Computed values

Crystal, Space group, System, Theory, Volume [Å³/atom]
GaSc2N3, Imm2, -, r2SCAN, 13.5
BeSe2, #58, at a pressure of 2 GPa, rMS-RPBEl, 17.5
FeCo4Ni, #191, -, r2SCAN, 11.1
Mo2Sb3, #167, -, HSE12, 22.2